Calculated properties

PtSnSi (R-3m); DFT (r2SCAN); elastic constant C11 119 GPa; elastic constant C12 73.9 GPa; elastic constant C13 69.4 GPa; elastic constant C33 124 GPa; elastic constant C44 36.6 GPa; elastic constant C14 12.3 GPa
Mg2Pd3Pt (Cmmm); DFT (r2SCAN); elastic constant C11 189 GPa; elastic constant C12 113 GPa; elastic constant C13 126 GPa; elastic constant C22 181 GPa; elastic constant C23 117 GPa; elastic constant C33 166 GPa
SrGa2Te2Se2 (Cccm); r2SCAN+rVV10; elastic constant C44 9.1 GPa; elastic constant C55 22.3 GPa; elastic constant C66 20.6 GPa
ScZr5N4 (C2/m); DFT (r2SCAN); elastic constant C11 351 GPa; elastic constant C12 114 GPa; elastic constant C13 127 GPa; elastic constant C22 351 GPa; elastic constant C23 69.5 GPa; elastic constant C33 308 GPa
lithium titanium pyrophosphate (P21); r2SCAN+U; elastic constant C46 -14.7 GPa
C13H22SSi2 (P-1); r2SCAN+rVV10; elastic constant C24 0.8 GPa; elastic constant C25 0.1 GPa; elastic constant C26 -1.1 GPa; elastic constant C34 6.0 GPa; elastic constant C35 -1.9 GPa; elastic constant C36 0.3 GPa
Ba6Sr2Ca (P21/m); DFT (r2SCAN); elastic constant C11 20.9 GPa; elastic constant C12 2.7 GPa; elastic constant C13 8.9 GPa; elastic constant C22 21.0 GPa; elastic constant C23 2.1 GPa; elastic constant C33 20.7 GPa
SrAuGa6 (P4/mmm); DFT (r2SCAN); elastic constant C11 83.7 GPa; elastic constant C12 56.0 GPa; elastic constant C13 53.4 GPa; elastic constant C33 117 GPa; elastic constant C44 29.0 GPa; elastic constant C66 20.0 GPa